First-principles data

crystal & space group & functional & result \\
\hline
Cu2 Ge1 Ni1 & No. 139 & r2SCAN & quadrupole coupling size (Ni) 27.1 MHz; highest NQR line (Ni) 13.6 MHz; field gradient Vzz (Ge) 5.31 ×10²¹ V/m²; field gradient's asymmetry (Ge) 0.00; quadrupole coupling size (Ge) 25.1 MHz; highest NQR line (Ge) 4.19 MHz \\
Ho2Cu2In & P4/mbm & r2SCAN & quadrupole coupling size (In) 186 MHz; highest NQR line (In) 31.1 MHz \\
Sc2ZnGa2 & P4/mbm & r2SCAN & quadrupole coupling size (Zn) 0.616 MHz; highest NQR line (Zn) 0.185 MHz; field gradient Vzz (Ga) -9.03 ×10²¹ V/m²; field gradient's asymmetry (Ga) 0.40; quadrupole coupling size (Ga) 37.3 MHz; highest NQR line (Ga) 19.2 MHz \\
Bi1 C1 Ca1 La2 & No. 123 & r2SCAN+rVV10 & quadrupole coupling size (Bi) 107 MHz; highest NQR line (Bi) 17.8 MHz \\
Dy1 K1 Mo2 O8 & No. 60 & r2SCAN & quadrupole coupling size (Mo) 4.62 MHz; highest NQR line (Mo) 1.34 MHz \\
HfZr2Co & Cmcm & r2SCAN & quadrupole coupling size (Zr) 21.1 MHz; highest NQR line (Zr) 6.33 MHz; field gradient Vzz (Co) 7.66 ×10²¹ V/m²; field gradient's asymmetry (Co) 0.08; quadrupole coupling size (Co) 77.8 MHz; highest NQR line (Co) 16.7 MHz \\
Cs2 F4 K1 Rb1 & No. 10 & r2SCAN & quadrupole coupling size (K) 1.62 MHz; highest NQR line (K) 0.819 MHz \\
Ga2 Ti5 V1 & No. 115 & r2SCAN & quadrupole coupling size (Ga) 3.25 MHz; highest NQR line (Ga) 1.62 MHz \\
Ba3 Ca2 In4 Sr2 & No. 164 & r2SCAN & quadrupole coupling size (Ca) 0.200 MHz; highest NQR line (Ca) 0.043 MHz \\
C₁₂H₁₈BrNO₃ & No. 4 & r2SCAN+rVV10 & quadrupole coupling size (Br) 499 MHz; highest NQR line (Br) 250 MHz \\
ScHfAu4 & P4/mmm & r2SCAN & quadrupole coupling size (Hf) 681 MHz; highest NQR line (Hf) 146 MHz \\
Al2 Cu2 Ni1 Pd1 Zr2 & No. 115 & r2SCAN & quadrupole coupling size (Al) 0.405 MHz; highest NQR line (Al) 0.121 MHz \\